hexagonal iron(II) selenide [No. 194] by LDA -> DOS near EF (about ±0.4 eV) 1.202 states/eV per atom, spin polarization near the Fermi level -40.97 %, highest spin moment of any atom 2.004 μB
cubic ordered Al0.25Ga0.75P [No. 215], silicon-for-aluminum substitution (Si_Al), 1-in-4 replacement by PBEsol (remark: doubtful) -> ΔE_sub 1.6 eV
(111)-oriented cubic tungsten surface [No. 229], 3.6 Å slab by PBEsol -> work function 4.3 eV; vs expt.: work function = 4.6 eV ((111) face, clean substrate before CO adsorption)
(101)-oriented tetragonal nickel monosulfide surface [No. 131], 8.5 Å slab by PBEsol -> mean nearest-neighbour (NN) spacing 2.120 Å, slab thickness between the outermost nuclei 6.855 Å, smallest interatomic separation 2.081 Å
(010)-oriented orthorhombic CsBaI3 surface [No. 62], 10.5 Å slab by r2SCAN -> calculated energy band gap 4.2 eV
(010)-oriented monoclinic GaAlS3 surface [No. 12], 3.6 Å slab by PBEsol -> mean nearest-neighbour (NN) spacing 2.233 Å, slab thickness between the outermost nuclei 3.423 Å, smallest interatomic separation 2.218 Å
monoclinic ordered Ge0.5Si0.5O2 [No. 7] by PBEsol -> lattice parameter a 5.034 Å, lattice parameter b 7.060 Å, unit-cell edge length c 5.151 Å, crystallographic density Dx 2.988 g/cm^3, mean nearest-neighbour (NN) spacing 1.666 Å, β (conventional cell) 90.53 °
(100)-oriented CrB-type nickel monoboride surface, 8.7 Å slab by PBEsol -> mean nearest-neighbour (NN) spacing 1.898 Å, slab thickness between the outermost nuclei 7.395 Å, smallest interatomic separation 1.590 Å